When an unsupported (011) nanosheet comprising 8 cationic layers of orthorhombic Pca21-HfO2 (polar axis c, 1×2 cell, with 3 × (OH⁻ added on the positive face and H⁺ added on the negative face) per 74 Å² cell) is calculated with r2SCAN+rVV10 (remark: not checked against measurements; it may have no barrier to the lower form; only metastable), the bond length averaged over cation layer 7 counting inward from the face toward which the polarization points is 2.126 Å and the bond length averaged over cation layer 8 counting inward from the face toward which the polarization points is 2.059 Å.

We ran r2SCAN+rVV10 on an unsupported (101) nanosheet comprising 12 cationic layers of orthorhombic Pca21-ZrO2 (polar axis c, 1×2 cell, with 1 × (O²⁻ added on the positive face and O²⁻ taken off on the negative face) per 74 Å² cell) (remark: not checked against measurements) and found that its bond length averaged over cation layer 7 counting inward from the face toward which the polarization points is 2.149 Å, its bond length averaged over cation layer 8 counting inward from the face toward which the polarization points is 2.148 Å, its bond length averaged over cation layer 9 counting inward from the face toward which the polarization points is 2.148 Å, its bond length averaged over cation layer 10 counting inward from the face toward which the polarization points is 2.148 Å, its bond length averaged over cation layer 11 counting inward from the face toward which the polarization points is 2.130 Å and its bond length averaged over cation layer 12 counting inward from the face toward which the polarization points is 2.074 Å.

We ran r2SCAN+rVV10 on an unsupported (011) nanosheet comprising 8 cationic layers of orthorhombic Pca21-Hf0.5Zr0.5O2 (polar axis c, Hf and Zr in alternate planes, 1×2 cell, with 1 × (F⁻ added on the positive face and O replaced by F on the negative face) per 75 Å² cell) (remark: not checked against measurements) and found that its bond length averaged over cation layer 7 counting inward from the face toward which the polarization points is 2.129 Å and its bond length averaged over cation layer 8 counting inward from the face toward which the polarization points is 2.065 Å.